Calculated properties

wet-etch cleavage of the Si-C bond of SiF3-CH2F by HF in water (cluster stand-in for an as-deposited or plasma-exposed low-k film), with 3 extra explicit water molecules and 1 M etchant, via an associative route
functional: DLPNO-CCSD(T)/CBS//B3LYP-D4 plus ωB97M-V/SMD solvation
remark: this method missed its lab check; the change with temperature is unreliable
log10 of the Eyring rate per bond in s⁻¹ (80 °C, 1 mol/L of etchant): -8.7

second transition state in the aqueous cleavage of the Si-Si bond of SiF-Si at a corner of a ten-atom cage cut from silicon and capped with H, as on a (111) face (a cluster model of silicon) by OH⁻ with N(CH3)4⁺, 3 further explicit waters, etchant at 1 mol/L, its parts already together, associative path; at this point: Si-Si breaks and H transfer
functional: B3LYP-D4/C-PCM
Si-Si distance (bond to the leaving group): 4.075 Å
magnitude of the imaginary frequency: 790 cm-1